DFT results

Q: What does MACE-MPA-0 (machine-learned potential) give for Ba on the Rb site in RbCuC2 (space group P42/mmc, #131) (1 out of 8)?
A: The substitutional energy is -0.59 eV.

Task: estimate the MACE-MPA-0 (machine-learned potential) result for Hf3Co2Zn3 (space group P-62m, #189).
Answer: softest optical mode frequency at q = 0 (negative if unstable) 70.54 cm⁻¹

Task: estimate the DFT-r2SCAN result for P on the Cu site in chalcopyrite copper aluminum telluride (1 out of 8).
Answer: computed largest eigenvalue gap in the neighborhood of the Fermi level 0.256 eV and computed ε(lowest unoccupied) − ε(highest occupied) 0.000 eV
Measurements on undoped CuAlTe2 (I-42d) find a band gap of 2.06 eV.

Task: estimate the DFT-HSE06 result for the (100) surface plane of Ti2W2CN (space group I-4m2, #119) (film thickness 6.3 Å).
Answer: work function Φ 4.00 eV

Task: estimate the optPBE-vdW result for Co3OsGa (space group Cm).
Answer: electronic DOS in a window of about ±0.4 eV centered on the Fermi energy 1.284 states/eV per atom, DOS spin polarization near E_F -7.73 %, max. atomic spin moment m_s 0.483 μ_B and mixing energy relative to Os4Ga and Co4Ga in the I4/m structure 15.47 meV/atom

Task: estimate the PET-OMat-S (machine-learned potential) result for Mg2Pt5AsP (space group P4mm).
Answer: cell volume per atom 16.5 Å³/atom

Q: What does HISS give for the (010) surface plane of AuGaTe3 (space group P-1, #2) (film thickness 19.2 Å)?
A: The computed E_g^dir is 0.456 eV.

Task: estimate the DFT-PBEsol result for a neutral Se-on-Pt antisite in a sheet of HfSnPtSe6 (36-site supercell).
Answer: conduction band minimum below the vacuum level 5.01 eV

Task: estimate the DFT-HSE06 result for the (110) surface plane of Y3ScAg2 (space group P4/mmm, #123) (film thickness 10.0 Å).
Answer: electronic DOS in a window of about ±0.2 eV centered on the Fermi energy 0.746 states/eV per atom

Task: estimate the r2SCAN+D3(BJ) result for Pt5PdZn2 (space group Pbam, #55).
Answer: electronic DOS in a window of about ±0.4 eV centered on the Fermi energy 0.766 states/eV per atom

Task: estimate the DFT-r2SCAN result for a neutral Zn vacancy (site 3 of 3) in MgZnSe2 (space group Cm, #8) (24-site supercell).
Answer: total spin magnetic moment of the cell 2 μ_B and max. atomic spin moment m_s 0.342 μ_B

Q: What does mBEEF give for the (11-20) surface plane of KCrS2 (potassium chromium disulfide) (space group P-3m1, #164) (film thickness 5.4 Å)?
A: The ionization energy is 3.87 eV.